Computed values

Formula	Symmetry	Case	Theory	Remark	Result
Ta2AsP	Imm2, orthorhombic	Se_P center, sublattice concentration 1/9	PBE	doubtful: the average over energy may be far from the value at the Fermi level itself, and can even change the other way	density of states within about 0.4 eV of the Fermi energy 0.215 states/eV per atom
tungsten zirconium silicide WZrSi2	-	(010)-oriented film, ~10 Å thick, indexed on the ordered crystal's axes, outermost Zr replaced by Hf	r2SCAN	-	WF 3.7 eV
indium gallium selenide In3GaSe4	Pm, monoclinic	isolated sheet, 1L	r2SCAN+D4	doubtful	ionization energy 6.3 eV
chalcopyrite-type ZnGeP2	-	neutral Zn_Ge center, 32-atom cell, μ_i = μ_i(pure element)	PET-OMat-S (machine-learned potential)	-	formation enthalpy 0.9 eV